Simulation summary

Within r²SCAN, LaPdAl$_3$ (I$\bar{4}$m2, No. 119) is found to have a La 5d partial density of states at the Fermi level per eV per La atom of 0.78, a La 4f partial density of states at the Fermi level per eV per La atom of 0.066, a Pd 4d partial density of states at the Fermi level per eV per Pd atom of 0.22 and an Al 3p partial density of states at the Fermi level per eV per Al atom of 0.31.